Simulation summary

With HSE06 hybrid DFT, we obtain for a (11-20)-oriented ordered Ba0.5Ca0.5As surface (P-6m2, No. 187) (d_slab = 9.4 Å) a computed band-gap energy of 0.32 eV.
With DFT (PBEsol), we obtain for Sc2Pd3Au4 (C2/m, No. 12) a N(E) within ~0.4 eV of EF of 0.464 states/eV per atom.
Calculations on Te_P in Ta4CoP (P4/mcc, No. 124) (1 out of 4) with DFT (PBEsol) yield a N(E) within ~0.4 eV of EF of 0.699 states/eV per atom.
Calculations on Rb2Cd2OSe2 (P-1, No. 2) with DFT (PBEsol) yield an average volume per atom of 26.6 Å3/atom.
Calculations on a (001)-oriented Co2PtNi2 surface (C2/m, No. 12) (d_slab = 12.1 Å) with HSEsol yield a computed band-gap energy of 0.00 eV.
Calculations on a (110)-oriented Y2Sc3 surface (I4/mmm, No. 139) (d_slab = 9.5 Å) with BEEF-vdW (remark: doubtful: it includes the strain energy of another functional's geometry) yield a surface energy of 1.10 J/m².
With r2SCAN+rVV10+SOC, we obtain for a (010)-oriented MgCdHgS3 surface (Imm2, No. 44) (d_slab = 8.2 Å) a valence band maximum below the vacuum level of 6.06 eV.
Calculations on P_N (site 2 of 2) in Ta5CN4 (P-6m2, No. 187) (1 out of 16) with r2SCAN meta-GGA yield an energy of substitution of 3.04 eV.
With MS-PBEl, we obtain for a (010)-oriented VPd5 surface (Cmmm, No. 65) (d_slab = 22.8 Å) a net magnetic moment μ of 0.23 μB/atom.
Calculations on W2TiMoS8 (Pmm2, No. 25) with GFN1-xTB (tight binding) (remark: doubtful: it relaxed to a cell whose proportions differ from the given one's by over 8%) yield an average volume per atom of 17.1 Å3/atom.
Calculations on RbKCdSi (Amm2, No. 38) with r2SCAN meta-GGA yield an average volume per atom of 35.0 Å3/atom.
Calculations on BaSbAs (P3m1, No. 156) with PET-OMAD-S (machine-learned potential) (remark: doubtful) yield an elastic stiffness coefficient c11 of 60.47 GPa, an elastic stiffness coefficient c12 of 62.63 GPa, an elastic stiffness coefficient c13 of 13.74 GPa, an elastic stiffness coefficient c33 of 57.61 GPa and an elastic stiffness coefficient c44 of 15.60 GPa.